orthorhombic ZnGeAsP (space group I212121), temperature: 300, mass of: As, mass: 31.0
functional: Boltzmann equation in r2SCAN, with As's mass set to 31
relative coherence contribution to the lattice thermal conductivity at 300 K (BTE, r2SCAN, one element's mass changed): 0.37 %
four-phonon scattering fraction for heat-carrying modes at 300 K from the Boltzmann transport equation with r2SCAN and an altered atomic mass for one element: 10.7 %
phonon mean free path at 50% cumulative lattice thermal conductivity at 300 K (BTE, r2SCAN, one element's mass changed): 377.2 nm
a-axis lattice thermal conductivity κ_lat at 300 K with mass substitution on one element (r2SCAN, phonon BTE): 32.18 W/mK
b-direction κ_ph at 300 K from the Peierls–Boltzmann equation at the r²SCAN level, with one element assigned a different atomic mass: 34.40 W/mK
phonon thermal conductivity in the c direction at 300 K from the BTE with r2SCAN force constants and one element assigned a different mass: 35.08 W/mK

orthorhombic KCuZrTe3 (space group Cmcm)
functional: r²SCAN
density ρ: 5.35 g/cm³
formation energy ΔE_cp relative to the most competing phases: -33 meV per atom
cohesive energy (E_coh): 3.83 eV atom⁻¹

Cu2MgSiS4 (space group Pmn21)
functional: r2SCAN+rVV10
lattice thermal conductivity along the most conductive direction at 300 K (BTE, r2SCAN): 5.55 W/mK

tetragonal K4ReO5 (space group I4)
functional: r²SCAN
density ρ: 3.98 g/cm³
formation energy ΔE_cp relative to the most competing phases: 50 meV per atom
cohesive energy (E_coh): 4.31 eV atom⁻¹

InGa3O6 (space group Cm)
functional: r2SCANh
formation energy: -1.95 eV atom⁻¹

orthorhombic YMoB4 (space group Pbam)
functional: r²SCAN
clamped-ion permittivity ε_∞ computed with the r2SCAN functional: 30.20

Rb8SnO6 (space group P63cm)
functional: Boltzmann equation in r2SCAN
mode-averaged phonon linewidth normalized by frequency at 300 K with the r2SCAN meta-GGA: 8.2 %

triclinic Na4TeO5 (space group P-1)
functional: r²SCAN
lattice thermal conductivity along the a axis at 300 K from the Boltzmann transport equation with r2SCAN: 1.31 W/mK
lattice thermal conductivity along the b axis at 300 K (BTE, r2SCAN): 1.26 W/mK
lattice contribution to the c-axis thermal conductivity at 300 K from Boltzmann transport theory at the r2SCAN level: 1.30 W/mK
phonon mean free path at 50% cumulative lattice thermal conductivity at 300 K (BTE, r2SCAN): 2.8 nm
isotopically pure average lattice thermal conductivity at 300 K (r2SCAN, BTE): 1.32 W/mK
τ_4ph⁻¹/τ_tot⁻¹ for heat-carrying modes (r2SCAN-BTE, T = 300 K): 20.5 %